RPBE//r2SCAN+rVV10 run on N/Rh(111) with 16.1 N atoms nm⁻² adsorbed on the originally clean surface, reaction NH3(g) → N(surface) + 3/2 H2(g), lateral cell area of 0.75 nm² (remark: r2SCAN+rVV10 missed its lab check; a rebuilt layer, which a real surface needn't reach; r2SCAN+rVV10's magnetism here may be an artefact) finished: mean energy of reaction for building up this coverage from zero = 1.72 eV
RPBE//r2SCAN+rVV10 run on Si(111):F (one F atop each top-layer Si atom) at an added F coverage of 6.9 per nm², reaction 1/2 F2(g) → F(surface), lateral cell area of 1.15 nm² (remark: r2SCAN+rVV10 missed its lab check on metals; a rebuilt layer, which a real surface needn't reach) finished: mean energy of reaction for building up this coverage from zero = -3.43 eV, incremental reaction energy, averaged from 5.2 per nm² up to this coverage = -3.44 eV
HSE06//r2SCAN+rVV10 run on rearranged form of bare β-Si3N4(0001), after replacing 4.0 N per nm² by 3 Br each, reaction N(surface) + 3/2 Br2(g) → 3 Br(surface) + 1/2 N2(g), 1.50 nm² cell (remark: not checked against measurements; a rebuilt layer, which a real surface needn't reach; its edge-sharing tetrahedra may be unusually reactive) finished: mean energy of reaction for building up this coverage from zero = -3.19 eV
HSE06//r2SCAN+rVV10 run on initially bare 4H-SiC(11-20), after adsorbing 7.5 Br per nm², reaction Br(g) → Br(surface), 1.07 nm² cell (remark: r2SCAN+rVV10 missed its lab check on metals) finished: mean energy of reaction for building up this coverage from zero = -2.65 eV
RPBE//r2SCAN+rVV10 run on partially F-exchanged GaN(10-10) (4.1 OH per nm² replaced by F), originally with one OH on each top Ga and one H on each top N, reaction OH(surface) + HF(g) → F(surface) + H2O(g), lateral cell area of 0.99 nm² (remark: not checked against measurements) finished: mean energy of reaction for building up this coverage from zero = -0.33 eV, incremental reaction energy, averaged from 2.0 per nm² up to this coverage = -0.33 eV
HSE06//r2SCAN+rVV10 run on α-quartz SiO2(10-10) with 7.6 vicinal silanols per nm², after replacing 2.3 OH per nm² by Cl, reaction OH(surface) + 1/2 Cl2(g) → Cl(surface) + 1/2 O2(g) + 1/2 H2(g), 1.31 nm² cell (remark: not checked against measurements) finished: mean energy of reaction for building up this coverage from zero = 2.17 eV
HSE06//r2SCAN+rVV10 run on clean p(2×2)-reconstructed Ge(100) surface with asymmetric (buckled) dimers after uptake of 1.6 S atoms/nm², reaction H2S(g) → S(surface) + H2(g), lateral cell area of 1.28 nm² (remark: r2SCAN+rVV10 missed its lab check on metals; a rebuilt layer, which a real surface needn't reach) finished: mean energy of reaction for building up this coverage from zero = -0.67 eV
RPBE//r2SCAN+rVV10 run on N/Nb(110) with 9.8 N atoms nm⁻² adsorbed on the originally clean surface, reaction NH3(g) → N(surface) + 3/2 H2(g), lateral cell area of 0.92 nm² (remark: r2SCAN+rVV10 missed its lab check; a rebuilt layer, which a real surface needn't reach) finished: mean energy of reaction for building up this coverage from zero = -1.30 eV
r2SCAN+rVV10 run on previously adsorbate-free (110) face of rutile-structure GeO2 in which 2 chlorine atoms take the place of each of 1.9 oxygen atoms per nm², reaction O(surface) + Cl2(g) → 2 Cl(surface) + 1/2 O2(g), lateral cell area of 1.07 nm² (remark: not checked against measurements; sensitive to the slab's thickness) finished: mean energy of reaction for building up this coverage from zero = -0.69 eV
RPBE//r2SCAN+rVV10 run on Br/CoSi2(111) (Si-Co-Si trilayer termination) at 0.9 Br nm⁻², from the clean surface, reaction Br(g) → Br(surface), lateral cell area of 1.10 nm² (remark: not checked against measurements) finished: mean energy of reaction for building up this coverage from zero = -2.34 eV
HSE06//r2SCAN+rVV10 run on rearranged form of fluorinated α-Al2O3(1-102), with terminal F and bridging F, after replacing 3.3 O per nm² by 2 F each, reaction O(surface) + 2 HF(g) → 2 F(surface) + H2O(g), lateral cell area of 1.22 nm² (remark: not checked against measurements; a rebuilt layer, which a real surface needn't reach) finished: mean energy of reaction for building up this coverage from zero = -1.50 eV, incremental reaction energy, averaged from 2.5 per nm² up to this coverage = -1.31 eV
r2SCAN+rVV10 run on ZrN (100) surface, bare before adsorption, with 9.5 × 10¹⁴ Cl atoms/cm² adsorbed, reaction HCl(g) → Cl(surface) + 1/2 H2(g), lateral cell area of 0.84 nm² (remark: not checked against measurements) finished: mean energy of reaction for building up this coverage from zero = -1.99 eV
rev-vdW-DF2//r2SCAN+rVV10 run on diamond(100)-(2×1), with one H on each dimer atom, after replacing 4.0 H per nm² by F, reaction H(surface) + HF(g) → F(surface) + H2(g), lateral cell area of 1.01 nm² (remark: r2SCAN+rVV10 missed its lab check on metals) finished: mean energy of reaction for building up this coverage from zero = 0.65 eV, incremental reaction energy, averaged from 1.0 per nm² up to this coverage = 0.65 eV